DFT results

[r²SCAN] AgRhTi4 (#123): mean density of states in a window of roughly ±0.2 eV centred on EF = 0.549 states/eV per atom
[HISS] GaRuMg(100) surface (#38), 10.5 Å thick film: mean density of states in a window of roughly ±0.2 eV centred on EF = 0.297 states/eV per atom
[HSEsol] Ir4Sc5Mg(101) surface (#123), 12.3 Å thick film: mean density of states in a window of roughly ±0.2 eV centred on EF = 0.368 states/eV per atom
[HSE06] GaZnAu4Sc2(10-10) surface (#166), 4.0 Å thick film: mean density of states in a window of roughly ±0.2 eV centred on EF = 0.432 states/eV per atom
[PBEsol] PtCoSi(110) surface (#216), 7.7 Å thick film: mean density of states in a window of roughly ±0.2 eV centred on EF = 0.791 states/eV per atom, spin polarisation near the Fermi level = -40.71 %, highest spin magnetic moment among all atomic sites = 0.848 μ_B
[HSEsol] MgScNi (P4/mmm), (101) surface, 9.1 Å film: mean density of states in a window of roughly ±0.2 eV centred on EF = 0.542 states/eV per atom
[BLYP] MnCu4Se4(001) surface (#121), 22.2 Å thick film: mean density of states in a window of roughly ±0.2 eV centred on EF = 0.427 states/eV per atom, spin polarisation near the Fermi level = 83.52 %, highest spin magnetic moment among all atomic sites = 3.528 μ_B
[MS-B86bl] LaRuZn (P-62m): mean density of states in a window of roughly ±0.2 eV centred on EF = 0.615 states/eV per atom
[MS1] WNb (#129): mean density of states in a window of roughly ±0.2 eV centred on EF = 0.599 states/eV per atom
[r²SCAN] Au3Sc4Ge (#166): mean density of states in a window of roughly ±0.2 eV centred on EF = 0.550 states/eV per atom
[r2SCAN+D3(BJ)] Ga (#63): mean density of states in a window of roughly ±0.2 eV centred on EF = 0.316 states/eV per atom, ⟨vF⟩ = 14.34 10⁵ m/s
[HSE06] AuBaGe (#187): mean density of states in a window of roughly ±0.2 eV centred on EF = 0.659 states/eV per atom, ⟨vF⟩ = 4.577 10⁵ m/s
[PBEsol] Zn2BaSb2 (#164): mean density of states in a window of roughly ±0.2 eV centred on EF = 0.051 states/eV per atom
[SOGGA] Au4Ca5Ge(101) surface (#123), 10.4 Å thick film: mean density of states in a window of roughly ±0.2 eV centred on EF = 0.570 states/eV per atom
[optB86b-vdW] HfScP2(11-20) surface (#166), 12.9 Å thick film: mean density of states in a window of roughly ±0.2 eV centred on EF = 0.458 states/eV per atom
[r²SCAN] Cu3Si (#194): mean density of states in a window of roughly ±0.2 eV centred on EF = 0.256 states/eV per atom
[LDA] GaIr2Ta (#139): mean density of states in a window of roughly ±0.2 eV centred on EF = 0.308 states/eV per atom, ⟨vF⟩ = 3.923 10⁵ m/s
[HSE12s] Zn2Rh2Mg, slab model of the (100) surface, about 14 Å thick, orientation given in the ordered crystal's axes, with aluminum in place of the outermost zinc: mean density of states in a window of roughly ±0.2 eV centred on EF = 0.268 states/eV per atom
[HISS] V2Nb4C3, slab model of the (10-10) surface, ~9 Å thick ({11-20} of the parent hexagonal lattice): mean density of states in a window of roughly ±0.2 eV centred on EF = 0.353 states/eV per atom
[r2SCAN+SOC] La2AlSi (P21/m), (010) surface, 12.2 Å film: mean density of states in a window of roughly ±0.2 eV centred on EF = 0.607 states/eV per atom
[r²SCAN] Sc3Se, slab model of the (001) surface, ca. 8 Å thick, outermost scandium exchanged for aluminum: mean density of states in a window of roughly ±0.2 eV centred on EF = 0.666 states/eV per atom
[HSE06] CrInO2(11-20) surface (#166), 7.5 Å thick film: mean density of states in a window of roughly ±0.2 eV centred on EF = 0.098 states/eV per atom, spin polarisation near the Fermi level = 3.37 %, highest spin magnetic moment among all atomic sites = 2.633 μ_B
[r²SCAN] ZrRuFeSn (F-43m), (110) surface, 11.1 Å film (remark: doubtful): mean density of states in a window of roughly ±0.2 eV centred on EF = 0.634 states/eV per atom, spin polarisation near the Fermi level = -12.92 %, highest spin magnetic moment among all atomic sites = 2.632 μ_B
[HSE06] Ni2MgSi2 (#139): mean density of states in a window of roughly ±0.2 eV centred on EF = 0.393 states/eV per atom